{"compound": "amorphous SiO₂ surface with an OH density of 4.1 nm⁻²", "system": "reaction O-H* + WCl5 → O-WCl4* + HCl at a full inhibitor layer of bis(dimethylamino)dimethylsilane (bound by SiMe2(NMe2)2 + H* → SiC4H12N* + C2H7N; 2.1 per nm²), less one molecule per cell,, 10 Pa gas pressure, 1.45 nm² cell", "method": "transition-state theory on rev-vdW-DF2//r2SCAN+rVV10", "remark": "not checked against measurements; one patch of a glass that a learned potential made; the reference layer relaxed to a lower form; the slab has a lower form; with estimated vibrations", "log10 of the net rate per site in s⁻¹, ignoring competing reactions (250 °C)": -2.9, "log10 of the net rate per site in s⁻¹, ignoring competing reactions (400 °C)": -2.4, "log10 of the net rate per site in s⁻¹, ignoring competing reactions (550 °C)": -2.1}
{"compound": "amorphous Si3N4 with 4.3 NH2 and 4.3 NH per nm²", "system": "reaction N-H* + Ta(NMe2)5 → N-Ta(NMe2)4* + HNMe2 (Ta(NMe2)5 = pentakis(dimethylamido)tantalum), 1.16 nm² cell, gas at 10 Pa", "method": "transition-state theory on rev-vdW-DF2//r2SCAN+rVV10", "remark": "this method missed its lab check on sticking probabilities; its edge-sharing tetrahedra may be unusually reactive; one patch of a glass that a learned potential made; the slab has a lower form", "log10 of the net rate per site in s⁻¹, ignoring competing reactions (150 °C)": -0.9, "log10 of the net rate per site in s⁻¹, ignoring competing reactions (250 °C)": -1.4, "log10 of the net rate per site in s⁻¹, ignoring competing reactions (350 °C)": -1.7, "log10 of the net rate per site in s⁻¹, ignoring competing reactions (450 °C)": -1.9}